Computed values

With r2SCAN molecular dynamics, we obtain for one impact of a neutral 50 eV Ar atom on bare Ge(100) p(2x2) slab with tilted dimers (incident along the normal, aimed at a point 0.1 Å from the middle of the widest gap between the top atoms, on a line that passes 1.88 Å from Ge 1.6 Å below the top and 0.26 Å from Ge 3.0 Å below the top, slab at 0 K) (remark: one trajectory, not a mean) a max. Ar depth relative to the highest host atom (positive below, negative above) of 1.83 angstrom, a projectile–Ge d_min over the whole run of 1.34 angstrom and a max. recoil energy (target Ge atoms) of 34.71 eV. Calculations on one impact of a neutral 25 eV Ar atom on Si(100)-(2×1), with one H on each dimer atom, after adding 2.5 HCl per nm² (incident along the normal, on a line that passes 0.89 Å from H 0.8 Å below the top and 0.40 Å from Si 2.1 Å below the top, slab at 0 K) with RPBE molecular dynamics (remark: not checked against measurements; one trajectory, not a mean) yield a max. Ar depth relative to the highest host atom (positive below, negative above) of 1.86 angstrom and a greatest recoil energy of any of the slab's atoms of 11.13 eV. Calculations on one impact of a neutral 25 eV Ar atom on fluorinated monoclinic HfO2(-111), with 18.3 F per nm², after adding 3.1 HF per nm² (incident along the normal, aimed at a point 0.1 Å from the highest Hf atom, on a line that passes 0.82 Å from F 1.7 Å above the top and 0.10 Å from Hf at the top, slab at 0 K) with RPBE molecular dynamics (remark: not checked against measurements; one trajectory, not a mean) yield a max. Ar depth relative to the highest host atom (positive below, negative above) of -1.60 angstrom and a greatest recoil energy of any of the slab's atoms of 12.12 eV. Calculations on one impact of a neutral 75 eV Ar atom on bare Mo(110) (incident along the normal, aimed at a point 0.1 Å from the middle of the widest gap between the top atoms, on a line that passes 1.56 Å from Mo at the top and 1.72 Å from Mo at the top, slab at 0 K) with r2SCAN molecular dynamics (remark: one trajectory, not a mean) yield a max. Ar depth relative to the highest host atom (positive below, negative above) of 1.13 angstrom, a projectile–Mo d_min over the whole run of 1.31 angstrom and a max. recoil energy (target Mo atoms) of 35.92 eV.